PET-OMat-S (machine-learned potential) predicts that BeZnGe$_{2}$Sb$_{3}$P (P1, triclinic) has a minimum optical phonon frequency ω$_{min}$ at the Γ point (imaginary modes negative) of 67.58 cm^-1.
r2SCAN gives CuInSTe (I2$_{1}$2$_{1}$2$_{1}$, orthorhombic) a minimum optical phonon frequency ω$_{min}$ at the Γ point (imaginary modes negative) of 58.15 cm^-1, an average lattice thermal conductivity at 300 K of 5.228 W/(m·K) and an isotropic average of the lattice thermal conductivity tensor at 300 K in the absence of isotopic disorder of 5.279 W/(m·K).